| Formula | Method | d_min(Ta–N), adsorbate Ta to surface N [Å] | Shortest adsorbate-surface Ta-Ta bond length [Å] | d_min(O–Ta), adsorbate O to surface Ta [Å] | d_min(N–Ta), adsorbate N to surface Ta [Å] | d_max(Ta-O) within the adsorbate [Å] | d_max(C-O) within the adsorbate [Å] |
|---|---|---|---|---|---|---|---|
| Ta(CH3O)3N adsorbed on N-terminated ε-TaN(10-11) | rev-vdW-DF2 | 2.13 | 2.73 | 2.07 | 2.05 | 2.26 | 1.44 |